First-principles data

| compound | space group | system | theory | calculated band gap [eV] | observed |
|---|---|---|---|---|---|
| HgTlN3O6 | R3 | - | r2SCAN | 1.67 | - |
| Ne (neon) | Im-3m | +2% (001) biaxial strain | GLLB-SC | 21.61 | unstrained Ne (solid, Fm-3m): band gap 21.5 eV (solid) |
| CH<sub>3</sub>SiNO | Pnma | under 4 GPa | HSE06+D3(BJ) | 6.81 | - |
| CuGe<sub>4</sub>Se<sub>3</sub>Te<sub>2</sub> | I4mm | under 4 GPa | r2SCAN | 0.00 | - |
| Pd8Sn3 | C2/m | +4.5% uniaxial strain along [100] | HSE06 | 0.00 | - |
| Pb<sub>2</sub>CdS<sub>3</sub> (lead cadmium sulfide) | I4/mmm | +0.5% (110) biaxial strain | DSH | 0.95 | - |
| C<sub>17</sub>H<sub>15</sub>NO<sub>4</sub> | P1 | under 3 GPa | HSE06+D3 | 3.29 | - |
| Hg<sub>3</sub>Zn<sub>5</sub>S<sub>5</sub>Se<sub>3</sub> | P3m1 | +1% (0001) biaxial strain | r2SCAN | 0.24 | - |
| BaCdO<sub>2</sub> (barium cadmium oxide) | P3<sub>1</sub>21 | - | r²SCAN+rVV10 | 2.04 | - |
| RbPbCl<sub>3</sub> (rubidium lead trichloride) | R-3 | +1.6% (11-20) biaxial strain | ωB97X | 9.00 | - |
| MoRu5 | Cmmm | - | r²SCAN+rVV10 | 0.00 | - |
| Zr<sub>3</sub>S<sub>2</sub>Se<sub>2</sub>Te<sub>2</sub> | P3m1 | ordered P3m1 structure with 33% unlike-atom pairs | rev-vdW-DF2 | 0.00 | - |